DFT results

Q: What does DD-PBE0 on HSE06 geometries give for a Ga–O defect pair (Ga_Al–O_N) in 2H-aluminium nitride (charge 0, spin 1/2, about Cs symmetry, nucleus: Al with 4 N at 1.87 to 1.90 Å, 3.09 Å from the atom with the most spin, mean of 2 alike) (remark: this charge is never the stable one; the isotropic part lacks core polarization)?
A: The isotropic ²⁷Al hyperfine coupling a is 18.8 MHz and the axial ²⁷Al hyperfine coupling b (A∥ = a + 2b) is 1.01 MHz.

Task: estimate the hybrid DFT (HSE06) result for Rh on Al's site in alpha-Al2O3 (R-3c) (charge -2, spin 1, about C3 symmetry, nucleus: Al with 6 O at 1.78 to 2.00 Å, 3.59 Å from the atom with the most spin, mean of 3 alike) (remark: the isotropic part lacks core polarization).
Answer: isotropic ²⁷Al hyperfine coupling a 1.31 MHz and axial ²⁷Al hyperfine coupling b (A∥ = a + 2b) 0.40 MHz

Q: What does r2SCAN on HSE06 geometries give for Al on Si's site next to Al on Si's site in HfSiO4 (I41/amd) (charge -1, spin 1/2, about Cs symmetry, nucleus: Al with 4 O at 1.70 to 1.81 Å, part of the defect, 1.81 Å from the atom with the most spin) (remark: this charge is never the stable one; the isotropic part lacks core polarization)?
A: The isotropic ²⁷Al hyperfine coupling a is -21.2 MHz and the axial ²⁷Al hyperfine coupling b (A∥ = a + 2b) is 1.00 MHz.